Simulation summary

Calculations on Rh5Cr3 (Amm2) with r2SCAN yield a magnetization M of 0.22 Bohr magnetons per atom.

Calculations on PdCuF4 (Pnc2) with r2SCAN+U yield a magnetization M of 0.00 Bohr magnetons per atom.

With r2SCAN+U+rVV10, we obtain for MnHg2Cs3Cl9 (R-3m) a magnetization M of 0.00 Bohr magnetons per atom.

With r2SCAN, we obtain for InRuCo2C (P4/mmm) a magnetization M of 0.00 Bohr magnetons per atom.